m-zirconia, Hf replacing Zr (Hf(Zr)), charge-state-specific ground-state geometry by HSE06 (remark: not checked against measurements) → lowest principal elastic dipole moment at charge 0 (positive sign: defect expands the lattice) -0.8 eV, intermediate eigenvalue of the elastic dipole tensor in charge state 0 (positive for lattice expansion) -0.5 eV, maximum eigenvalue of the elastic dipole tensor Pij for q = 0 (positive = expansive) -0.2 eV
wurtzite zinc oxide, Cu-Li pair (Cu(Zn)–Li(Zn)), charge-state-specific ground-state geometry by r2SCAN (remark: not checked against measurements) → lowest principal elastic dipole moment at charge 0 (positive sign: defect expands the lattice) -5.0 eV, intermediate eigenvalue of the elastic dipole tensor in charge state 0 (positive for lattice expansion) -4.8 eV, maximum eigenvalue of the elastic dipole tensor Pij for q = 0 (positive = expansive) -2.5 eV
3C-silicon carbide (space group F-43m), B-B pair (B(C)–B(Si)), charge-state-specific ground-state geometry by DD-r2SCAN (remark: not checked against measurements) → lowest eigenvalue of the elastic dipole tensor in charge state -1, with the Fermi level at the VBM (positive for lattice expansion) -2.4 eV, second-largest principal value of the elastic dipole tensor Pij at q = -1 with the Fermi level at the valence band edge (positive sign for expansion) -0.6 eV, highest principal component of the elastic dipole tensor, P_max (charge state -1, Fermi level at the valence band maximum, positive for expansion of the host) -0.6 eV
quartz (silica) (space group P3221), Ca at an interstitial site (Ca(i)), lowest-energy state along the hop path by HSE06 (remark: not checked against measurements) → lowest eigenvalue of the elastic dipole tensor in charge state +2, with the Fermi level at the VBM (positive for lattice expansion) -0.6 eV, second-largest principal value of the elastic dipole tensor Pij at q = +2 with the Fermi level at the valence band edge (positive sign for expansion) 0.6 eV, highest principal component of the elastic dipole tensor, P_max (charge state +2, Fermi level at the valence band maximum, positive for expansion of the host) 6.9 eV
wurtzite gallium nitride (space group P63mc), Ca replacing Ga (Ca(Ga)), charge-state-specific ground-state geometry by HSE06 (remark: not checked against measurements) → lowest eigenvalue of the elastic dipole tensor in charge state +1, with the Fermi level at the VBM (positive for lattice expansion) 12.3 eV, second-largest principal value of the elastic dipole tensor Pij at q = +1 with the Fermi level at the valence band edge (positive sign for expansion) 16.6 eV, highest principal component of the elastic dipole tensor, P_max (charge state +1, Fermi level at the valence band maximum, positive for expansion of the host) 16.9 eV
rock-salt TiN (space group Fm-3m), P on N's site next to a vacancy of N, in the lowest form on its migration path by RPBE (remark: a rival form or path lies close; not checked against measurements) → P_min, lowest principal value of the elastic dipole tensor Pij (P > 0 for expansion) 17.5 eV, intermediate principal elastic dipole component (sign convention: positive = expansive) 19.7 eV, elastic dipole tensor, max. principal value (> 0 for expansion) 21.7 eV
fluorite-type cobalt disilicide, As-vacancy pair (As(Si)–V(Si)), lowest-energy state along the hop path by RPBE (remark: a rival form or path lies close; not checked against measurements) → P_min, lowest principal value of the elastic dipole tensor Pij (P > 0 for expansion) -2.2 eV, intermediate principal elastic dipole component (sign convention: positive = expansive) -2.2 eV, elastic dipole tensor, max. principal value (> 0 for expansion) 1.0 eV
tetragonal germanium dioxide, N replacing O (N(O)), charge-state-specific ground-state geometry by DD-r2SCAN (remark: the supercell may bias an open shell's anisotropy; not checked against measurements) → lowest principal elastic dipole moment at charge 0 (positive sign: defect expands the lattice) 2.6 eV, intermediate eigenvalue of the elastic dipole tensor in charge state 0 (positive for lattice expansion) 4.4 eV, maximum eigenvalue of the elastic dipole tensor Pij for q = 0 (positive = expansive) 4.7 eV
monoclinic HfO2 (space group P21/c), C on O's site, in its lowest form at each charge by r2SCAN (remark: the supercell may bias an open shell's anisotropy; not checked against measurements) → lowest eigenvalue of the elastic dipole tensor in charge state +3, with the Fermi level at the VBM (positive for lattice expansion) -6.7 eV, second-largest principal value of the elastic dipole tensor Pij at q = +3 with the Fermi level at the valence band edge (positive sign for expansion) 1.4 eV, highest principal component of the elastic dipole tensor, P_max (charge state +3, Fermi level at the valence band maximum, positive for expansion of the host) 7.3 eV
zinc-blende SiGe, P-H pair (P(Ge)–H(i)), ordered alloy, lowest-energy configuration for each charge state by HSE06 (remark: not checked against measurements) → lowest principal elastic dipole moment at charge 0 (positive sign: defect expands the lattice) -1.8 eV, intermediate eigenvalue of the elastic dipole tensor in charge state 0 (positive for lattice expansion) -1.8 eV, maximum eigenvalue of the elastic dipole tensor Pij for q = 0 (positive = expansive) 3.0 eV
BN (space group F-43m), C on B's site next to a vacancy of B, in its lowest form at each charge by HSE06 (remark: not checked against measurements) → lowest eigenvalue of the elastic dipole tensor in charge state -1, with the Fermi level at the VBM (positive for lattice expansion) -5.5 eV, second-largest principal value of the elastic dipole tensor Pij at q = -1 with the Fermi level at the valence band edge (positive sign for expansion) 3.2 eV, highest principal component of the elastic dipole tensor, P_max (charge state -1, Fermi level at the valence band maximum, positive for expansion of the host) 4.9 eV
diamond cubic silicon, vacancy-O pair (V(Si)–O(i)), charge-state-specific ground-state geometry by r2SCAN → lowest eigenvalue of the elastic dipole tensor in charge state -1, with the Fermi level at the VBM (positive for lattice expansion) -16.3 eV, second-largest principal value of the elastic dipole tensor Pij at q = -1 with the Fermi level at the valence band edge (positive sign for expansion) -5.3 eV, highest principal component of the elastic dipole tensor, P_max (charge state -1, Fermi level at the valence band maximum, positive for expansion of the host) 1.3 eV
bixbyite indium oxide, Hf replacing In (Hf(In)), charge-state-specific ground-state geometry by HSE06 (remark: not checked against measurements) → lowest eigenvalue of the elastic dipole tensor in charge state +1, with the Fermi level at the VBM (positive for lattice expansion) -1.5 eV, second-largest principal value of the elastic dipole tensor Pij at q = +1 with the Fermi level at the valence band edge (positive sign for expansion) -1.2 eV, highest principal component of the elastic dipole tensor, P_max (charge state +1, Fermi level at the valence band maximum, positive for expansion of the host) -0.8 eV
beta-silicon nitride, In at an interstitial site (In(i)), lowest-energy state along the hop path by r2SCAN (remark: not checked against measurements) → lowest eigenvalue of the elastic dipole tensor in charge state +1, with the Fermi level at the VBM (positive for lattice expansion) -0.3 eV, second-largest principal value of the elastic dipole tensor Pij at q = +1 with the Fermi level at the valence band edge (positive sign for expansion) 17.5 eV, highest principal component of the elastic dipole tensor, P_max (charge state +1, Fermi level at the valence band maximum, positive for expansion of the host) 17.5 eV
wurtzite AlN (space group P63mc), As on Al's site, in its lowest form at each charge by HSE06 (remark: not checked against measurements) → lowest eigenvalue of the elastic dipole tensor in charge state -2, with the Fermi level at the VBM (positive for lattice expansion) 11.6 eV, second-largest principal value of the elastic dipole tensor Pij at q = -2 with the Fermi level at the valence band edge (positive sign for expansion) 19.9 eV, highest principal component of the elastic dipole tensor, P_max (charge state -2, Fermi level at the valence band maximum, positive for expansion of the host) 26.3 eV
HZO (space group Pc), H-O pair (H(i)–O(i)), ordered alloy, lowest-energy configuration for each charge state by HSE06 (remark: not checked against measurements) → lowest eigenvalue of the elastic dipole tensor in charge state +1, with the Fermi level at the VBM (positive for lattice expansion) 4.1 eV, second-largest principal value of the elastic dipole tensor Pij at q = +1 with the Fermi level at the valence band edge (positive sign for expansion) 10.5 eV, highest principal component of the elastic dipole tensor, P_max (charge state +1, Fermi level at the valence band maximum, positive for expansion of the host) 19.4 eV
theta-TaN (space group P-6m2), vanadium (V, which isn't a vacancy) on Ta's site by PBEsol (remark: not checked against measurements) → P_min, lowest principal value of the elastic dipole tensor Pij (P > 0 for expansion) -10.8 eV, intermediate principal elastic dipole component (sign convention: positive = expansive) -7.7 eV, elastic dipole tensor, max. principal value (> 0 for expansion) -7.7 eV
β-gallium oxide (space group C2/m), Pd replacing Ga (Pd(Ga)), charge-state-specific ground-state geometry by HSE06 (remark: the supercell may bias an open shell's anisotropy; not checked against measurements) → lowest principal elastic dipole moment at charge 0 (positive sign: defect expands the lattice) 2.9 eV, intermediate eigenvalue of the elastic dipole tensor in charge state 0 (positive for lattice expansion) 3.8 eV, maximum eigenvalue of the elastic dipole tensor Pij for q = 0 (positive = expansive) 8.8 eV
alpha-Al2O3 (space group R-3c), interstitial C, in the lowest form on its migration path by r2SCAN (remark: not checked against measurements) → lowest eigenvalue of the elastic dipole tensor in charge state -2, with the Fermi level at the VBM (positive for lattice expansion) 3.1 eV, second-largest principal value of the elastic dipole tensor Pij at q = -2 with the Fermi level at the valence band edge (positive sign for expansion) 32.9 eV, highest principal component of the elastic dipole tensor, P_max (charge state -2, Fermi level at the valence band maximum, positive for expansion of the host) 38.1 eV
diamond-cubic germanium (space group Fd-3m), Pd at an interstitial site (Pd(i)), lowest-energy state along the hop path by HSE06 (remark: the same calculation in r2SCAN missed its lab check) → lowest principal elastic dipole moment at charge 0 (positive sign: defect expands the lattice) 5.0 eV, intermediate eigenvalue of the elastic dipole tensor in charge state 0 (positive for lattice expansion) 7.1 eV, maximum eigenvalue of the elastic dipole tensor Pij for q = 0 (positive = expansive) 7.1 eV
diamond (carbon), substitutional Ru dopant (Ru(C)), charge-state-specific ground-state geometry by HSE06 → lowest eigenvalue of the elastic dipole tensor in charge state +1, with the Fermi level at the VBM (positive for lattice expansion) 33.4 eV, second-largest principal value of the elastic dipole tensor Pij at q = +1 with the Fermi level at the valence band edge (positive sign for expansion) 33.4 eV, highest principal component of the elastic dipole tensor, P_max (charge state +1, Fermi level at the valence band maximum, positive for expansion of the host) 40.3 eV
anatase (titanium dioxide), Y replacing Ti (Y(Ti)), charge-state-specific ground-state geometry by DD-r2SCAN (remark: not checked against measurements) → lowest eigenvalue of the elastic dipole tensor in charge state -1, with the Fermi level at the VBM (positive for lattice expansion) 18.3 eV, second-largest principal value of the elastic dipole tensor Pij at q = -1 with the Fermi level at the valence band edge (positive sign for expansion) 21.9 eV, highest principal component of the elastic dipole tensor, P_max (charge state -1, Fermi level at the valence band maximum, positive for expansion of the host) 21.9 eV
B20 cobalt monosilicide (space group P213), Zn replacing Co (Zn(Co)) by RPBE (remark: not checked against measurements) → P_min, lowest principal value of the elastic dipole tensor Pij (P > 0 for expansion) 6.6 eV, intermediate principal elastic dipole component (sign convention: positive = expansive) 6.6 eV, elastic dipole tensor, max. principal value (> 0 for expansion) 9.9 eV
magnesium oxide (space group Fm-3m), B-B pair (B(Mg)–B(Mg)), charge-state-specific ground-state geometry by r2SCAN (remark: not checked against measurements) → lowest eigenvalue of the elastic dipole tensor in charge state +2, with the Fermi level at the VBM (positive for lattice expansion) 0.1 eV, second-largest principal value of the elastic dipole tensor Pij at q = +2 with the Fermi level at the valence band edge (positive sign for expansion) 5.1 eV, highest principal component of the elastic dipole tensor, P_max (charge state +2, Fermi level at the valence band maximum, positive for expansion of the host) 14.6 eV
IGZO (space group P2/m), F at an interstitial site (F(i)), cations ordered, energetically most favourable configuration at each charge by r2SCAN (remark: not checked against measurements) → lowest eigenvalue of the elastic dipole tensor in charge state -1, with the Fermi level at the VBM (positive for lattice expansion) 1.5 eV, second-largest principal value of the elastic dipole tensor Pij at q = -1 with the Fermi level at the valence band edge (positive sign for expansion) 9.0 eV, highest principal component of the elastic dipole tensor, P_max (charge state -1, Fermi level at the valence band maximum, positive for expansion of the host) 12.5 eV
hexagonal close-packed ruthenium, lattice vacancy (V(Ru)), lowest-energy state along the hop path by RPBE (remark: the same calculation in PBEsol missed its lab check) → P_min, lowest principal value of the elastic dipole tensor Pij (P > 0 for expansion) -7.6 eV, intermediate principal elastic dipole component (sign convention: positive = expansive) -7.5 eV, elastic dipole tensor, max. principal value (> 0 for expansion) -7.5 eV
bcc tungsten, B at an interstitial site (B(i)), lowest-energy state along the hop path by PBEsol (remark: this method missed its lab check) → P_min, lowest principal value of the elastic dipole tensor Pij (P > 0 for expansion) 12.5 eV, intermediate principal elastic dipole component (sign convention: positive = expansive) 12.5 eV, elastic dipole tensor, max. principal value (> 0 for expansion) 32.0 eV
cubic Y2O3 (space group Ia-3), N on O's site next to a vacancy of Y, in its lowest form at each charge by HSE06 (remark: the supercell may bias an open shell's anisotropy; not checked against measurements) → lowest eigenvalue of the elastic dipole tensor in charge state +1, with the Fermi level at the VBM (positive for lattice expansion) -5.2 eV, second-largest principal value of the elastic dipole tensor Pij at q = +1 with the Fermi level at the valence band edge (positive sign for expansion) 2.6 eV, highest principal component of the elastic dipole tensor, P_max (charge state +1, Fermi level at the valence band maximum, positive for expansion of the host) 3.6 eV